First-principles data

compound	space group	functional	result
C7H5MgNO5	P21/c, monoclinic	r2SCAN+rVV10	me* 7.60 m_e
Fr2FeS2	Ibam, orthorhombic	r2SCAN+rVV10	energy separation between the spin-up and spin-down valence band maxima 0.50 eV; energy separation between the spin-up and spin-down conduction band minima 0.35 eV
MgIrSn	P4/nmm	r²SCAN	wavelength of the reflectance dip 390 nm; reflectance at the local minimum of the reflection spectrum 35 %
PmScNpO6	P-31c, trigonal	r²SCAN	VB1–VB2 splitting in the spin channel of the VBM 0.00 eV; energy separation between the spin-up and spin-down valence-band maxima 0.66 eV